First-principles data

Crystal, Symmetry, Case, Functional, Result
thiospinel CoRh2S4, #227, -, r2SCAN and HSE06, total (electronic + ionic) dielectric constant 14.1
SrGa4O7, #31, at 300 K, r²SCAN, phonon frequency below which 50% of the heat is carried for a grain size of 100 nm 80 cm-1; phonon frequency below which 90% of the heat is carried for a grain size of 100 nm 370 cm-1
wurtzite-stannite Cu2CdGeSe4, -, at 300 K, r²SCAN, phonon frequency below which 50% of the heat is carried for a grain size of 100 nm 35 cm-1; phonon frequency below which 90% of the heat is carried for a grain size of 100 nm 94 cm-1
WO(P2O7), #12, -, r2SCAN+rVV10, W-projected mean phonon frequency 201 cm-1; P-projected mean phonon frequency 644 cm-1; O-projected mean phonon frequency 526 cm-1
SnGeO4, Cmmm, electrons, HSE06 + spin-orbit coupling, 300 K Seebeck coefficient when doped to 1e+18 carriers per cubic centimeter -310 μV/K; 300 K Seebeck coefficient when doped to 1e+19 carriers per cubic centimeter -133 μV/K; 300 K Seebeck coefficient when doped to 1e+20 carriers per cubic centimeter -35 μV/K
BiAlS3, #14, -, r2SCAN+rVV10, u_rms(Bi) along a at 298 K 0.130 Å; r.m.s. amplitude of vibration of bismuth parallel to the b axis at 298 K 0.106 Å; 298 K rms displacement ⟨u_c²⟩^(1/2) of bismuth atoms 0.119 Å; u_rms(Al) along a at 298 K 0.113 Å; r.m.s. amplitude of vibration of aluminum parallel to the b axis at 298 K 0.092 Å; 298 K rms displacement ⟨u_c²⟩^(1/2) of aluminum atoms 0.127 Å
L12 LuAl3, Pm-3m, holes, HSE06 + spin-orbit coupling, 600 K Seebeck coefficient when doped to 1e+18 carriers per cubic centimeter 1 μV/K; 600 K Seebeck coefficient when doped to 1e+19 carriers per cubic centimeter 1 μV/K; 600 K Seebeck coefficient when doped to 1e+20 carriers per cubic centimeter 1 μV/K; 600 K Seebeck coefficient when doped to 1e+21 carriers per cubic centimeter 1 μV/K
BaSi2As2, #105, -, r2SCAN+rVV10, 298 K rms displacement ⟨u_c²⟩^(1/2) of barium atoms 0.104 Å; Ba RMS displacement ⊥ c at 298 K 0.112 Å; 298 K rms displacement ⟨u_c²⟩^(1/2) of silicon atoms 0.085 Å; Si RMS displacement ⊥ c at 298 K 0.086 Å; 298 K rms displacement ⟨u_c²⟩^(1/2) of arsenic atoms 0.098 Å; As RMS displacement ⊥ c at 298 K 0.086 Å